At the HSE06 hybrid DFT level, orthorhombic CdGeAsP (space group I212121) shows an E_mix (ref. CdGeP2 and CdGeAs2, both I-42d) of 6.373 meV/atom.